When the (213) surface of Zr6C2O in Pnnm is calculated with DFT-r2SCAN, the workfunction is 3.1 eV. We ran DFT-HSE06 on Sr<sub>7</sub>CdMn<sub>4</sub>Sb<sub>4</sub>O<sub>24</sub> in P1, triclinic and found that its D<sub>calc</sub> is 6.11 g/cm^3 and its energy relative to competing phases is 24 meV atom⁻¹. When the (001) surface of Mo4O11 in P21/c is calculated with DFT-r2SCAN, the workfunction is 6.1 eV. When NiCO<sub>3</sub> in R-3c, rhombohedral is calculated with DFT-r2SCAN, the theoretical minimum direct band gap is 3.08 eV.